At the r2SCAN + T-matrix and Boltzmann transport level, interstitial P (Pᵢ) in rock-salt MgO (defects of charge +3, ignoring scattering from mobile carriers) (remark: this method missed its lab check on dopants that give free carriers; the defect's scattering is probably a little low) shows a concentration of defects at which the phonon thermal conductivity at room temperature falls by 10% of 1.1e+19 per cm³ and a concentration of defects at which the phonon thermal conductivity at room temperature falls by 50% of 1.4e+20 per cm³.
According to r2SCAN+rVV10, SiMeCl3 adsorbed on bare W(110) (associative (non-dissociative) adsorption at 0.88 nm⁻²) (remark: at best metastable, as a reacted form is lower in r2SCAN+rVV10) has a surface deformation energy of 0.08 eV, an adsorbate distortion energy of 0.04 eV, an interaction energy between the distorted adsorbate and distorted surface of -0.90 eV and an adsorption energy contribution from nonlocal vdW correlation of -0.51 eV.
At the ωB97M-V//ωB97X-D3(BJ) level, the gas-phase dissociative ionization e⁻ + Mo(EtCp)(NO) → Mo(NO) + EtCp⁺ + 2 e⁻ (remark: not checked against measurements; a ground state's spin is unsure; spin-contaminated) shows a thermochemical threshold E_th(0 K) of 11.57 eV.
According to r2SCAN+rVV10, a Si dangling bond (backed by three O) near the interface of SiO2 on Si0.75Ge0.25(001) strained to Si (3.6 Å into the amorphous SiO2 from interface 2, total charge 0, reaction: Si• + H2 → Si-H + H) (remark: one path at one site in one model; the same calculation in HSE06 missed its lab check) has a formation energy of the initial state from the neutral dangling bond and gas-phase H₂ of -0.10 eV, an energy at the top of the minimum-energy path relative to the unreacted neutral dangling bond and isolated H₂ of 0.37 eV and an energy of the separated products relative to the separated reactants of 0.42 eV.
According to HSE06 on r2SCAN geometries, an H on metal at an O vacancy holding one H (charge -1; with two electrons trapped on metals) in a-In–Ga–Zn–O with cation ratio In:Ga:Zn = 1:1:2 (remark: such values missed their lab check, which had only other elements; a learned potential made the glass; most sites may ionize in a larger cell; most sites include a lasting rearrangement of the glass; most sites are probably less stable than at charge +1) has a ²H quadrupole coupling e²qQ/h (C_Q), average magnitude over 13 sites of 0.068 MHz, a lower end of the range of ²H C_Q magnitudes at 13 sites of 0.048 MHz, a ²H C_Q magnitude (max. of 13 sites) of 0.084 MHz, a spread (1 s.d.) in the absolute value of the nuclear quadrupole coupling constant C_Q of ²H among 13 sites of 0.011 MHz, a size of the quadrupole coupling C_Q of ²H (mean over the 4 sites where it's bonded to 1 Ga and 1 Zn) of 0.075 MHz and a size of the quadrupole coupling C_Q of ²H (mean over the 4 sites where it's bonded to 1 In and 1 Zn) of 0.067 MHz.
At the r2SCAN level, an In atom (bonded to 6 O; 2.75 Å from the defect) at interstitial H (charge +1; as a hydroxyl; nearest metals In at 2.3 Å, In at 2.6 Å, In at 2.7 Å, In at 2.7 Å and Ga at 3.0 Å) in a-In–Ga–Zn–O with cation ratio In:Ga:Zn = 2:2:1 (remark: such values missed their lab check, which had only other elements; a learned potential made the glass; includes a lasting rearrangement of the glass; the sign means little, as η is near 1) shows a C_Q(¹¹⁵In) of -136 MHz and an EFG tensor asymmetry of 0.99.
According to CCSD(T) with measured sublimation enthalpies and rev-vdW-DF2's formation energy of the solid, the reaction TiBr4(g) + 2 SiHCl3(g) + 2 H2(g) → TiSi(s) + SiCl4(g) + 4 HBr(g) + 2 HCl(g) has a ΔH_rxn(298 K) of 4.18 eV.
At the LDA on r2SCAN+rVV10 geometries level, a freestanding (001)-oriented HfO₂ thin film 2 cation layers thick, cut from the ferroelectric orthorhombic Pca2_1 phase (polar axis along c, F⁻ added to the positive face and F substituted for O on the negative face, 1 of each per 26 Å² cell, face polarity as cut) (remark: not checked against measurements; the film left that phase as it relaxed, and what it became depends on the search) shows an excess energy normalised to surface area, averaged over both sides, taking the crystal and free HF and H₂O at 0 K as zero of 1.021 J/m², an energy measured from bulk monoclinic (P21/c) and reservoirs of free HF and H₂O at 0 K of 883.6 meV per cation and a vacuum-level shift on going from the negatively to the positively polarised face of 0.92 eV.
According to ωB97X-D3(BJ), gaseous nBuSH (name: 1-butanethiol) has a zero-point energy of 3.625 eV.
At the rev-vdW-DF2//r2SCAN+rVV10 level, the reaction O-H* + Ti(NMe2)4 → O-Ti(NMe2)3* + HNMe2 (first ligand exchange) on a-InGaZnO₄ with 6.9 OH/nm² (slab model with a 1.16 nm² lateral cell) (remark: r2SCAN+rVV10 missed its lab check on barriers; a barrierless path may exist; one patch of a glass that a learned potential made; other bonds change too) shows an E_a from the start of the path of 0.00 eV, a saddle-point energy relative to the separated reactants of -1.79 eV, an energy barrier of the reverse surface reaction, from adsorbed products of 0.71 eV and an energetic span δE, max(E_j − E_i) with state j after state i, desorption included of 0.50 eV.
At the transition-state theory on ωB97M-V//r2SCAN+rVV10 level, the ligand transfer F* + TiCl4 → Cl* + TiFCl3, which hands Cl to a top Hf atom (originally bonded to 6 F) on HfF4(100) (1.52 nm² cell) (remark: r2SCAN+rVV10 missed its lab check on barriers; a higher saddle may lie on the way; a lower path may exist; the products lie above the transition state; the saddle may be that of another motion) shows a log10 r (r in s⁻¹ per free site) from the gas phase at 1 Torr, 350 °C of 4.5, a log10(k/s⁻¹) from the adsorbed state at 150 °C of 8.2, a log10(k/s⁻¹) from the adsorbed state at 250 °C of 9.1 and a log10(k/s⁻¹) from the adsorbed state at 350 °C of 9.8.
According to r2SCAN, a Zn atom (bonded to 4 O; 2.77 Å from the defect) at interstitial H (charge +1; as a hydroxyl; nearest metals Ga at 2.3 Å, Zn at 2.5 Å, In at 2.7 Å, Ga at 2.7 Å and Zn at 2.8 Å) in amorphous In-Ga-Zn oxide (In:Ga:Zn = 2:1:1) (remark: such values missed their lab check; a learned potential made the glass) has an electric quadrupole interaction constant C_Q(⁶⁷Zn) of -29.9 MHz and an EFG tensor asymmetry of 0.47.
At the BEEF-vdW on rescaled rev-vdW-DF2 geometries level, inward migration of O at the Al₃Ta(110) surface with Al termination (most weakly bound atom of a 10.0 atoms/nm² O adlayer (7 per cell), the rest remaining adsorbed, from its most stable subsurface site within 2.15 Å of the surface to its most stable site at a depth of 2.15–5 Å) (remark: not checked against measurements; metastable, as a structure with another adatom moved lies over 1 eV lower) shows an overall classical barrier height (ZPE excluded) of 2.05 eV.
At the r2SCAN with HSE06 band edges level, P on the Al site (PAl) in ScAl₇N₈ (scandium aluminum nitride) (space group Cm) (ordered-alloy cell, site 2a, N coordination number 4, mean interatomic distance to these N atoms 1.91 Å) (remark: a charge may not be stable; a further charge may be stable) shows a lowest thermodynamically stable charge state of -4 e.
According to one-shot HSE06 on r2SCAN+rVV10 orbitals and geometries, a free-standing (001) film of 6 cation layers cut from polar orthorhombic (Pca21) ZrO2 (polar axis c, with 2 H2O taken up on each face and 1 × (H⁺ taken off on the positive face and H⁺ added on the negative face) per 27 Å² cell) (remark: not checked against measurements; rough, as the bare film leaves this phase) has a H₂O adsorption energy per cell relative to the bare film (negative = favorable) of -5.185 eV.
According to r2SCAN+rVV10, layered hexagonal (held flat) ZnO with Na on 4.17% of the cation sites and Sc on 4.17% of the cation sites (stress-free, one quasi-random Zn44Na2Sc2O48 cell) (remark: not checked against measurements) has an a lattice parameter of 3.436 Å and a lattice parameter c of 4.443 Å.